EAM (force field) gives Ta3AgAu (space group Cm, No. 8) (remark: doubtful: it relaxed to a cell whose proportions differ from the given one's by over 8%) a G_VRH of 45.11 GPa, a Hill-averaged Young's modulus of 122.9 GPa, a max. Γ phonon freq. (computed cell) of 157.1 1/cm, a relative energy E_rel (reference: I4mm ordering) of -1.218 meV/atom, a Poisson's ratio (Voigt–Reuss–Hill average) of 0.362 and a longitudinal wave speed cL in a polycrystal of 3.675 km s⁻¹. DFT-PBEsol predicts that LaCoH6 (space group R-3m, No. 166) has a G_VRH of 50.84 GPa, a Hill-averaged Young's modulus of 125.0 GPa, an elastic stiffness coefficient c11 of 164.1 GPa, an elastic stiffness coefficient c12 of 41.96 GPa, an elastic stiffness coefficient c13 of 41.90 GPa and an elastic stiffness coefficient c33 of 119.9 GPa.